{"formula": "Cs2NaAlAs2", "sg": "Ibam", "xc": "r2SCAN+rVV10 shifted to the HSE06 gap", "long-wavelength refractive index": 2.55, "ion-clamped dielectric constant": 6.51, "refractive index at 589 nm": 2.90, "birefringence Δn at long wavelengths": 0.118, "refractive-index anisotropy at 589 nm": 0.239, "E_onset (direct absorption, α = 1/μm) [eV]": 2.39}
{"formula": "tetragonal SmScGe", "sg": "I4/mmm", "xc": "DFT (r2SCAN)", "5d orbital population per Sm atom (occupied states)": 2.1, "samarium 5d band centre (filled states only, Fermi level at zero) [eV]": -1.67, "3d orbital population per Sc atom (occupied states)": 1.8, "scandium 3d band centre (filled states only, Fermi level at zero) [eV]": -1.50, "4s orbital population per Ge atom (occupied states)": 1.4, "germanium 4s band centre (filled states only, Fermi level at zero) [eV]": -8.36}
{"formula": "K2BaUF8", "sg": "I-4m2", "xc": "r2SCAN+U shifted to the HSE06 gap", "long-wavelength refractive index": 1.49, "ion-clamped dielectric constant": 2.22, "refractive index at 589 nm": 1.50, "birefringence Δn at long wavelengths": 0.011, "refractive-index anisotropy at 589 nm": 0.012, "Abbe no.": 79}
{"formula": "tetragonal SrLa3Ge8", "sg": "P-4m2", "xc": "DFT (r2SCAN)", "ε2^inter(3 eV)": 14, "ε2^inter(5 eV)": 8.7}
{"formula": "monoclinic AuIn5Te8", "sg": "C2", "xc": "r2SCAN+rVV10", "energy above the hull (EAH) [meV/atom]": 0.0, "E_coh per atom [eV/atom]": 3.03, "ρ_calc [g/cc]": 6.13, "formation energy per atom including spin-orbit coupling [eV/atom]": -0.374}
{"formula": "triclinic C23H32O6", "sg": "P1", "xc": "r2SCAN+rVV10", "B0 [GPa]": 16}
{"formula": "trigonal BaCaAu2Ga2", "sg": "P-3m1", "xc": "DFT (r2SCAN)", "E_f [eV/atom]": -0.71}
{"formula": "CaPtGaAl2", "sg": "I4mm", "xc": "DFT (r2SCAN)", "ε2^inter(3 eV)": 11, "ε2^inter(5 eV)": 6.1}